First-principles data

r²SCAN molecular dynamics run on bare TiN(100) modified by O replacing N (11.2 per square nanometre), recoil ejection of TiO from the surface, kick along the outward normal to the group TiO as a whole with ligands that it shared with its neighbours, which has 4 Ti-O and 3 O-Ti bonds to the surface and whose Ti lies 0.88 Å below the highest atom, 0.71 nm² cell at 0 K (remark: not checked against measurements) finished: outward kinetic energy of escaped titanium (estimated, 7.328 eV recoil) = 0.16 eV, outward kinetic energy of escaped titanium (estimated, 7.731 eV recoil) = 0.24 eV, estimated residual outward kinetic energy of TiO after escape, for a recoil energy of 12.8 eV = 5.26 eV